crystal, space group, case, method, remark, zero phonon line (electron capture at charge +2) [eV], relaxation energy (electron capture at charge +2) [eV], mean phonon energy (electron capture at charge +2) [meV], classical barrier to nonradiative capture (electron capture at charge +2) [eV], emission peak if radiative (electron capture at charge +2) [eV], emission width at 300 K (electron capture at charge +2) [eV]
rhombohedral LaAlO3, R-3c, interstitial Cu, HSE06, a lower state may be missing; this method missed its lab check on levels, 3.20, 1.29, 77, 0.71, 1.91, 0.78